At the r2SCAN+rVV10 level, the band of the C-H stretch of CH3 bonded to N (mixed with the antisymmetric C-H stretch of CH3 bonded to N; the higher in wavenumber of 2 such; one mode per cell) at the reacting site after the step La-O-H* + Hf(NMe2)4 → La-O-Hf(NMe2)3* + HNMe2 (earlier: LaCp3 binds at O-H and loses Cp as CpH, then H2O replaces the grafted group's Cp with OH, releasing CpH (twice)) on SiO2(101) (α-cristobalite, 4.9 single silanols/nm²) (cell covering 1.6 square nanometres) (remark: not checked against measurements; other bonds also changed, which the equation doesn't show; the product may have lower forms) shows an infrared intensity (per cell, field normal to the surface) of 50 km/mol.